Computed values

CoFeVO4 (cobalt iron vanadium oxide) (P41) / r²SCAN+U / D_calc 5.15 g cm⁻³ / energy relative to competing phases 6 meV/atom
Mn3Cu2As3 (manganese copper arsenide) (I4/mmm) / r2SCAN meta-GGA / D_calc 6.64 g cm⁻³ / energy relative to competing phases 55 meV/atom / cohesive energy 3.54 eV per atom / DOS at EF 0.19 per eV per atom